Relaxed structures from a DFT study of MgZnO2 (Pmc21) with Ce on 6.25% of the Mg sites (1.3×10²¹ cm⁻³); ordered alloy, periodic array of neutral dopants, at the undoped r2SCAN lattice

They can include metastable forms, forms that only their symmetry keeps from distorting, and reference structures, such as a clean host or a free molecule. Many lattices were held, and may come from another functional.

A doped cell (1 Ce, 15 Mg, 32 O and 16 Zn atoms, net moment 1 μB), relaxed in r2SCAN on the undoped crystal's lattice:
64
Lattice="6.5291 5.614 5.1527 -6.5291 -5.614 5.1527 6.5291 -5.614 -5.1527" pbc="T T T"
Zn 4.825 -3.701 -2.479
Zn 8.236 -3.701 -2.478
O 6.53 -4.701 -2.098
O 3.236 -4.719 -1.961
Mg 6.529 -4.641 -0.064
Ce 0.001 -10.262 0.047
Zn 1.692 -7.386 -0.01
Mg 0.001 -4.679 0.024
Mg 3.273 -4.668 -0.008
Zn 1.672 -1.957 -0.002
Zn 4.9 -1.825 0.006
Zn 8.158 -1.824 0.005
O 4.897 -3.729 0.506
O 8.162 -3.729 0.505
O 0.002 -6.562 0.605
O 3.306 -6.497 0.637
O 1.648 -3.809 0.6
O 3.238 -0.9 0.597
O 6.529 -0.903 0.626
O 9.82 -0.9 0.597
O 1.864 -9.23 0.681
O -0.001 -1.167 0.729
Zn 4.851 -3.72 2.478
Zn 8.208 -3.722 2.476
Mg -3.287 -6.559 2.598
Mg 0 -6.568 2.575
Mg 3.288 -6.559 2.597
Zn -1.639 -3.771 2.58
Zn 1.641 -3.77 2.579
Mg 3.267 -0.96 2.564
Mg 6.53 -0.956 2.591
Mg 9.792 -0.96 2.565
Zn 4.922 1.857 2.598
Zn 8.138 1.857 2.598
Mg 0.001 -1.049 2.706
O 6.529 -4.721 2.929
O -1.641 -7.433 3.179
O 1.641 -7.433 3.18
O -3.292 -4.692 3.199
O 0.001 -4.703 3.18
O 3.293 -4.692 3.2
O -1.676 -1.897 3.179
O 1.677 -1.897 3.178
O 4.898 -1.875 3.159
O 8.161 -1.876 3.159
O 3.295 0.894 3.193
O 6.53 0.898 3.218
Mg 0.001 -4.664 5.145
Zn 4.84 -1.769 5.144
Mg 3.257 0.946 5.146
Mg -3.161 -4.649 5.156
Mg 3.163 -4.648 5.156
Zn -1.659 -1.89 5.155
Zn 1.659 -1.89 5.153
Zn 4.857 3.656 5.151
O 0 -0.914 5.624
O -1.578 -3.746 5.769
O 1.58 -3.745 5.769
O 4.67 -3.616 5.832
O 3.224 -0.884 5.79
O 4.883 1.804 5.754
Mg 0 -1.018 7.579
O -1.606 -1.856 8.319
O 1.605 -1.856 8.319
